{"formula": "AgPdSn2", "sg": "#123", "xc": "PET-MAD-S 1.6 (machine-learned potential)", "energy of formation [eV/atom]": -0.07}
{"formula": "Na2YScSe4", "sg": "P2/m", "xc": "r2SCAN meta-GGA", "energy of formation [eV/atom]": -1.92}